First-principles data

We ran transition-state theory on rev-vdW-DF2//r²SCAN+rVV10 on the reaction O-H* + SiPh(OMe)3 → O-SiPh(OMe)2* + MeOH (SiPh(OMe)3 = trimethoxy(phenyl)silane) on methylated a-SiO2 representing SiOCH, with surface densities of 2.8 nm⁻² for Si-CH3 and 1.4 nm⁻² for OH (1.45 nm² slab cell, gas phase at 10 Pa) (remark: not checked against measurements; one patch of a glass that a learned potential made; the slab may have a lower form) and found that its Arrhenius activation energy of desorption of the gaseous product (250 °C) is 0.29 eV and its log10 of the rate constant of desorption of the gaseous product in s⁻¹ (250 °C) is 12.6.